Simulation summary

crystal, symmetry, theory, formation energy [eV/atom]
rhombohedral B2 K1 Nb1 O6, #167, r²SCAN+rVV10, -2.7